Computed values

β-Ga2O3:V (C2/m) with [V] = 3.2×10²¹ cm⁻³ (8.33% of the Ga sites), neutral impurity under periodic boundary conditions, site surrounded by 6 O, cell held at the undoped r2SCAN lattice, without spin-orbit coupling
functional: r²SCAN
remark: not checked against measurements
mean energy of the second-lowest majority-spin V d level in the conduction band above the valence band edge: 5.73 eV
E_min − E_VBM of the second-lowest majority-spin V d level in the conduction band: 5.05 eV
top of the second-lowest majority-spin V d level in the conduction band above the valence band edge: 6.52 eV
occupation of the second-lowest majority-spin V d level in the CB: 0.0 %
V character of the second-lowest majority-spin V d resonance in the conduction band: 60 %